1. MoNiB2 (space group Pnma), (001) surface, 4.5 Å slab: r2SCAN computed band gap 0.00 eV
2. Cu2HgSiTe3S (space group Cm): PBEsol computed band gap 0.00 eV
3. hexagonal cadmium(II) selenide: LAK computed band gap 1.28 eV; vs observed: band gap = 1.7 eV (bulk)
4. Mg3ZnO4 (space group Imm2), (100) surface, 5.2 Å slab: r²SCAN+D3(BJ) computed band gap 2.82 eV
5. BaAl2S4 (barium aluminum sulfide) (space group P4/nbm), (100) surface, 15.3 Å slab: HISS+SOC computed band gap 5.02 eV; vs observed: bulk BaAl2S4 (cubic, Pa-3): band gap = 4.1 eV
6. perovskite rubidium copper trifluoride (space group I4/mcm), (100) surface, 8.8 Å slab: PBEsol computed band gap 0.00 eV
7. Ta5W4 (space group I4/mmm), (110) surface, 6.8 Å slab: HSE06 computed band gap 0.00 eV
8. CaCoRuP2 (space group F222): PBEsol computed band gap 0.00 eV